Simulation summary

formula; symmetry; method; result
monoclinic Ge2TiTe4; C2/m; DFT (r2SCAN); volume 28.7 Å³ per atom
trigonal niobium chromium aluminum carbide (Nb3CrAl2C2); P3m1; DFT (r2SCAN); formation energy -0.45 eV per atom